First-principles data

r²SCAN+D3(BJ)-ATM+SOC run on HfPdAgAl (F-43m, cubic), (110) surface, 9.1 Å thin film finished: density of states within about 0.2 eV of the Fermi level = 0.526 states/eV per atom
optPBE-vdW run on HfNb2VC4 (I4/mmm, tetragonal) finished: density of states within about 0.2 eV of the Fermi level = 0.404 states/eV per atom
HISS+SOC run on BaPdSn3, (100)-oriented film, roughly 10 Å in thickness, outermost Pd sites occupied by Ni (remark: doubtful) finished: density of states within about 0.2 eV of the Fermi level = 0.371 states/eV per atom
r²SCAN+SOC run on Ba3Sr3Ca (P63/m, hexagonal), (0001) surface, 6.9 Å thin film finished: density of states within about 0.2 eV of the Fermi level = 1.943 states/eV per atom
DFT-LDA run on ScZrRuCo (F-43m) finished: density of states within about 0.2 eV of the Fermi level = 0.531 states/eV per atom, mean Fermi velocity = 3.523 10⁵ m/s
HSE run on Sc4Zr5 (I4/mmm, tetragonal), (110) surface, 6.7 Å thin film finished: density of states within about 0.2 eV of the Fermi level = 1.365 states/eV per atom
HSE run on SrMnRhGe2 (I-4m2, tetragonal), (100) surface, 6.2 Å thin film finished: density of states within about 0.2 eV of the Fermi level = 0.334 states/eV per atom, spin polarisation near the Fermi level = -4.53 %, largest spin moment on one atom = 4.008 μB
GGA-PBEsol run on Ti4Ru5Al (P4/mmm, tetragonal), (101) surface, 8.9 Å thin film finished: density of states within about 0.2 eV of the Fermi level = 0.460 states/eV per atom
WC+SOC run on HfTe (P-6m2, hexagonal), (11-20) surface, 11.1 Å thin film finished: density of states within about 0.2 eV of the Fermi level = 0.488 states/eV per atom
HSE run on Zr3AlN (Cmcm, orthorhombic), (110) surface, 9.6 Å thin film finished: density of states within about 0.2 eV of the Fermi level = 0.566 states/eV per atom
SOGGA run on LaNiSnSi (Cmcm, orthorhombic) finished: density of states within about 0.2 eV of the Fermi level = 0.420 states/eV per atom
HSE run on Sc2RuNi (Fm-3m, cubic), (110) surface, 4.4 Å thin film (remark: doubtful) finished: density of states within about 0.2 eV of the Fermi level = 0.447 states/eV per atom
DFT-LDA run on LaNiGe3 (I4mm, tetragonal), (100) surface, 4.4 Å thin film finished: density of states within about 0.2 eV of the Fermi level = 0.536 states/eV per atom
HSE run on TaV5W6 (Immm, orthorhombic), (001) surface, 19.6 Å thin film finished: density of states within about 0.2 eV of the Fermi level = 0.698 states/eV per atom
r²SCAN run on TiTa4Mn5 (P4/mmm, tetragonal) finished: density of states within about 0.2 eV of the Fermi level = 0.540 states/eV per atom, shear modulus (Hill average) = 114.3 GPa, Young's modulus (Hill average) = 295.7 GPa, elastic constant C11 = 470.2 GPa, elastic constant C12 = 125.6 GPa, elastic constant C13 = 122.1 GPa
HSE run on Mg7Zn2Al2 (C2/m, monoclinic), (010) surface, 8.2 Å thin film (remark: doubtful) finished: density of states within about 0.2 eV of the Fermi level = 0.312 states/eV per atom
vdW-DF3-opt2 run on CaMgY2 (P4/mmm, tetragonal) finished: density of states within about 0.2 eV of the Fermi level = 1.200 states/eV per atom, mean Fermi velocity = 1.767 10⁵ m/s
HSE run on Rh2NiIn3 (P-3m1), (10-10) surface, 11.6 Å film finished: density of states within about 0.2 eV of the Fermi level = 0.380 states/eV per atom
r²SCAN+SOC run on Ca3AgIn2 (P4/mmm, tetragonal), (110) surface, 13.1 Å thin film (remark: doubtful) finished: density of states within about 0.2 eV of the Fermi level = 0.515 states/eV per atom
GGA-PBEsol run on Ru4IrNiAl4 (P4mm, tetragonal), (110) surface, 4.1 Å thin film finished: density of states within about 0.2 eV of the Fermi level = 1.225 states/eV per atom
HSE run on Ni3P, (001) film, about 10 Å thick, with Pt for the outermost Ni finished: density of states within about 0.2 eV of the Fermi level = 0.317 states/eV per atom
HSE03 run on V7W2Mo2 (C2/m, monoclinic), (100) surface, 16.2 Å thin film finished: density of states within about 0.2 eV of the Fermi level = 0.839 states/eV per atom
GGA-PBEsol run on Mg2CuAl (P4mm), (110) surface, 6.4 Å film (remark: doubtful) finished: density of states within about 0.2 eV of the Fermi level = 0.495 states/eV per atom
GGA-PBEsol run on Ti3In2 (R-3m), (10-11) surface, 3.9 Å film finished: density of states within about 0.2 eV of the Fermi level = 1.276 states/eV per atom, spin polarisation near the Fermi level = -16.64 %, largest spin moment on one atom = 0.913 μB
SCAN+rVV10 run on Ca3NiAl3Si2 (P-62m), (10-10) surface, 17.7 Å film finished: density of states within about 0.2 eV of the Fermi level = 0.534 states/eV per atom
SG4 run on AgSnBi (R-3m, rhombohedral), (11-20) surface, 9.0 Å thin film finished: density of states within about 0.2 eV of the Fermi level = 0.466 states/eV per atom
GGA-PBEsol run on Mg4ZnGa (P4/mmm, tetragonal), (110) surface, 9.2 Å thin film (remark: doubtful) finished: density of states within about 0.2 eV of the Fermi level = 0.347 states/eV per atom
DFT-LDA run on NiBiSe, (001)-oriented film, roughly 9 Å in thickness, outermost Bi sites occupied by In finished: density of states within about 0.2 eV of the Fermi level = 0.558 states/eV per atom
GGA-PBEsol run on SnPtGe (F-43m, cubic), (110) surface, 4.4 Å thin film finished: density of states within about 0.2 eV of the Fermi level = 0.500 states/eV per atom
GGA-PBEsol run on Ru2IrCo4 (R3m), (11-20) surface, 3.9 Å film finished: density of states within about 0.2 eV of the Fermi level = 1.682 states/eV per atom, spin polarisation near the Fermi level = -30.84 %, largest spin moment on one atom = 1.811 μB
DFT-LDA run on ZrTiN (Pmn21), (100) surface, 7.9 Å film finished: density of states within about 0.2 eV of the Fermi level = 0.881 states/eV per atom
GGA-PBEsol run on La8CuSn2 (P-1, triclinic), (010) surface, 12.9 Å thin film finished: density of states within about 0.2 eV of the Fermi level = 1.016 states/eV per atom